DFT results

Task: estimate the transition-state theory on ωB97M-V//r²SCAN+rVV10 result for the reaction O-H* + Y(MeCp)3 → O-Y(MeCp)2* + MeCpH (Y(MeCp)3 = tris(methylcyclopentadienyl)yttrium) at a full inhibitor layer of (dimethylamino)trimethylsilane (bound by SiMe3(NMe2) + H* → SiC3H9* + C2H7N; 2.5 per nm²) on amorphous HfO2 with 6.7 OH per nm² (1.19 nm² cell, gas at 10 Pa) (remark: not checked against measurements; a surface atom is drawn up, over an unknown barrier; an unconfirmed saddle; one patch of a glass that a learned potential made; with estimated vibrations).
Answer: log10(r_net / s⁻¹) per site at 150 °C, competing reactions neglected -21.8, log10(r_net / s⁻¹) per site at 250 °C, competing reactions neglected -18.3 and log10(r_net / s⁻¹) per site at 350 °C, competing reactions neglected -15.8